Task: estimate the SevenNet-0 (machine-learned potential) result for A15 Ta3Au ((110) in-plane biaxial strain of -1.5%).
Answer: strain energy per atom 4.627 meV atom⁻¹ and average of the two in-plane principal stresses (tension taken as positive) -2.753 GPa

Task: estimate the PBE+D3(BJ) result for Mo3ReS5Se3 in Cm (+2.4% biaxial strain in the (100) plane, other dimensions held).
Answer: strain energy per atom 13.14 meV atom⁻¹ and average of the two in-plane principal stresses (tension taken as positive) 4.663 GPa

Task: estimate the DFT-PBE result for cubic SrSnO3 in Pm-3m (+2% uniaxial strain along [001], other dimensions held).
Answer: strain energy per atom 4.115 meV atom⁻¹ and uniaxial stress (+ tensile, − compressive) 4.946 GPa

Task: estimate the PET-OMat-S (machine-learned potential) result for RbAu in Pm-3m (+2.25% biaxial strain in the (001) plane, other dimensions held).
Answer: strain energy per atom 3.207 meV atom⁻¹ and average of the two in-plane principal stresses (tension taken as positive) 0.598 GPa

Task: estimate the DFT-PBEsol result for FeSi-type CoSi (+1% [001] uniaxial strain).
Answer: strain energy per atom 0.966 meV atom⁻¹ and uniaxial stress (+ tensile, − compressive) 3.016 GPa

Q: What does DFT-r2SCAN give for an isolated sheet of VReS4 (uniaxial strain of +4.5% parallel to the shortest primitive vector, no Poisson relaxation)?
A: The strain energy per atom is 22.50 meV atom⁻¹ and the σ2D (uniaxial, tensile positive) is 5.424 N/m.

Task: estimate the DFT-PBEsol result for Cs2HgS2 in Pbam ((010) in-plane biaxial strain of +2.4%).
Answer: strain energy per atom 3.007 meV atom⁻¹ and average of the two in-plane principal stresses (tension taken as positive) 0.564 GPa

Task: estimate the DFT-PBEsol result for Hf3Zr3N4O6 in Cm (shear strain of +1.5% between the [001] and [100] directions).
Answer: strain energy per atom 0.837 meV atom⁻¹ and shear stress component 1.285 GPa